{"formula": "SrMn2As2", "sg": "P-3m1", "xc": "DFT (r2SCAN)", "density [g/cm³]": 4.97, "energy above competing phases [meV/atom]": -121, "cohesive energy [eV/atom]": 3.73}